DFT results

Task: estimate the r²SCAN+rVV10 result for SiH<sub>2</sub> on trimethylsilylated α-cristobalite SiO<sub>2</sub>(101) (2.4 OSiMe3 and 2.4 OH per nm²) (intact molecule, surface coverage 0.61 nm^-2) (remark: distant slab atoms move, so it may depend on the cell's size; one of several forms of this termination; at best metastable, as a reacted form is lower in r2SCAN+rVV10).
Answer: substrate deformation energy E<sub>def</sub>,sub 0.33 eV, adsorbate distortion energy 0.01 eV, interaction energy of adsorbate and substrate frozen in their adsorbed geometries -1.48 eV, change in nonlocal dispersion energy on adsorption -0.24 eV, ΔZPE of adsorption 0.14 eV and highest-frequency harmonic mode of the adsorbate 2120 cm^-1

Task: estimate the r²SCAN+rVV10 result for HNEt2 adsorbed on fluorinated monoclinic HfO2(-111), with 18.3 F per nm² (intact molecule, surface coverage 0.76 nm^-2) (remark: the surface is metastable, as it has a lower form; a bond of the surface opens).
Answer: substrate deformation energy E<sub>def</sub>,sub 0.80 eV, adsorbate distortion energy 0.27 eV, interaction energy of adsorbate and substrate frozen in their adsorbed geometries -2.45 eV and change in nonlocal dispersion energy on adsorption -0.47 eV